Simulation summary

Zn2SeTe (P3m1), -1.2% uniaxial strain along [0001] by DFT (PBE) → average volume per atom 26 Å^3/atom